{"compound": "tetragonal AgIn₃As₂S₂", "space_group": "P4̄m2, tetragonal", "system": "phosphorus atom occupying an arsenic lattice site, 1 in 8", "method": "DFT-PBEsol", "substitution energy E_sub [eV]": -0.05}
{"compound": "tetragonal NiZnAs", "space_group": "P4/nmm, tetragonal", "method": "DFT (LDA)", "minimum optical phonon frequency ω_min at the Γ point (imaginary modes negative) [cm-1]": 95.96}
{"compound": "cubic ordered AlSb₀.₂₅P₀.₇₅", "space_group": "P4̄3m, cubic", "method": "PET-MAD-S 1.6 (machine-learned potential)", "S-wave velocity of the polycrystalline material [km s⁻¹]": 3.707, "Debye temperature from elastic wave velocities [K]": 433.5}
{"compound": "tetragonal LaPdSi(110) surface", "space_group": "I4₁md, tetragonal", "system": "12.0 Å film", "method": "DFT-PBEsol", "surface energy γ [J m-2]": 1.22}
{"compound": "trigonal Ba₃La₆CoCu₂", "space_group": "P3̄1m, trigonal", "method": "DFT-PBEsol", "remark": "doubtful: the cell and its end members may not have kept one structure", "enthalpy of mixing ΔH_mix from the P3̄m1 end members BaLa₂Co and BaLa₂Cu [meV per atom]": -20.15}
{"compound": "cubic HfIrCuAl", "space_group": "F4̄3m, cubic", "method": "vdW-DF-cx", "remark": "doubtful: it includes the strain energy of another functional's geometry", "heat of formation [eV per atom]": -0.65}
{"compound": "tetragonal CaNbSn", "space_group": "I4/mmm, tetragonal", "method": "DFT-r2SCAN", "atomic volume [Å^3/atom]": 24.8}
{"compound": "Sn4S6SeTe", "space_group": "P3m1", "system": "Sb substituting for Sn (site 4 of 4), 1 in 16", "method": "r²SCAN+D3(BJ)", "substitution energy E_sub [eV]": 1.13}
{"compound": "Sc4Ni3PtSe14", "space_group": "R-3m", "method": "DFT-PBEsol", "atomic volume [Å^3/atom]": 20.3}
{"compound": "K5AuBi2", "space_group": "R-3m", "system": "Na substituting for K (next to 6 Bi and 8 K), 1 in 20", "method": "DFT-r2SCAN", "substitution energy E_sub [eV]": 0.39}
{"compound": "Na2LiTaS4", "space_group": "P-42m", "system": "W substituting for Ta, 1 in 4", "method": "DFT-PBEsol", "substitution energy E_sub [eV]": 2.50}
{"compound": "In3N2P", "space_group": "Imm2", "system": "(100) surface, 3.7 Å film", "method": "MACE-MPA-0 (machine-learned potential)", "surface energy γ [J m-2]": 0.61}
{"compound": "Sn3Si6C", "space_group": "Imm2", "system": "(010) surface, 3.9 Å film", "method": "optB88-vdW", "E_vac − E_CBM [eV]": 4.69}
{"compound": "tetragonal Rh₄PdAl₅(110) surface", "space_group": "P4/mmm, tetragonal", "system": "8.3 Å film", "method": "DFT-r2SCAN", "surface energy γ [J m-2]": 1.92}
{"compound": "perovskite YGaO₃", "system": "carbon atom occupying an oxygen lattice site (4-fold site), 1 in 24", "method": "DFT-PBEsol", "total spin moment per cell [μ_B]": 2, "largest atomic spin magnetic moment [μ_B]": 1.014}
{"compound": "monoclinic Ti₃Ta₃Si₄", "space_group": "C2, monoclinic", "system": "neutral missing titanium atom (site 1 of 2), 30-atom cell, from the pure elements", "method": "DFT-HSE06", "remark": "doubtful: it includes the strain energy of another functional's geometry", "energy of formation [eV]": 4.23}